| formula | case | functional | result |
|---|---|---|---|
| the reaction hfac* + HCOOH* → Hhfac* + HCOO* on Rh(100) | Hhfac: hexafluoroacetylacetone (enol), hfac: hexafluoroacetylacetonate | rev-vdW-DF2 | transition-state O–H bond length for the bond being broken 1.22 Å; transition-state O–H distance for the bond being formed 1.20 Å; magnitude of the TS imaginary frequency with the slab atoms held fixed 538 cm-1; q_ads(TS), net Bader charge -1.18 e; ΔZPE‡ (forward) -0.08 eV |
| Langmuir–Hinshelwood step H2O* + O* → 2 OH* on the Al termination of Ni2Al3(10-11) | - | rev-vdW-DF2 | transition-state O–H bond length for the bond being broken 1.03 Å; transition-state H–O distance for the bond being formed 1.60 Å; magnitude of the TS imaginary frequency with the slab atoms held fixed 32 cm-1; q_ads(TS), net Bader charge -1.79 e; ΔZPE‡ (forward) 0.01 eV |